CuFe₄Ni₂ [R-3m, rhombohedral] by AM05 -> density of electronic states g(E) within roughly 0.2 eV on either side of the Fermi level 1.167 states/eV per atom, spin polarisation in the vicinity of the Fermi level -70.85 %, highest spin moment of any atom 2.713 Bohr magnetons
Co₂Fe₂Ni₃Pd [Pmm2, orthorhombic], [100], [010] shear strain component = +3% by PBEsol -> density of electronic states g(E) within roughly 0.2 eV on either side of the Fermi level 0.760 states/eV per atom, spin polarisation in the vicinity of the Fermi level -57.24 %, highest spin moment of any atom 2.911 Bohr magnetons, strain energy 4.709 meV atom⁻¹, τ 4.433 GPa
CoFe₂MnNi₂ [P2/m, monoclinic] by PBE -> density of electronic states g(E) within roughly 0.2 eV on either side of the Fermi level 0.702 states/eV per atom, spin polarisation in the vicinity of the Fermi level -44.02 %, highest spin moment of any atom 3.206 Bohr magnetons
shandite-type Ni3Sn2S2 [R-3m], +0.5% biaxial strain in the (10-10) plane by PBEsol -> density of electronic states g(E) within roughly 0.2 eV on either side of the Fermi level 0.516 states/eV per atom, strain energy 0.373 meV atom⁻¹, average of the two in-plane principal stresses (tension taken as positive) 0.775 GPa
Ge₂Si₅Sn [P3m1, trigonal], under biaxial strain of +1.6% in the (0001) plane, other dimensions fixed by PBEsol -> density of electronic states g(E) within roughly 0.2 eV on either side of the Fermi level 0.117 states/eV per atom
Hg₂S₂SnTe [Imm2, orthorhombic] by AM05 -> density of electronic states g(E) within roughly 0.2 eV on either side of the Fermi level 0.299 states/eV per atom
B2 CoAl [Pm-3m] by PW91 -> density of electronic states g(E) within roughly 0.2 eV on either side of the Fermi level 0.409 states/eV per atom
NbSi₄W [C2/m, monoclinic], (001) biaxial strain, ε = -3% by AM05 -> density of electronic states g(E) within roughly 0.2 eV on either side of the Fermi level 0.268 states/eV per atom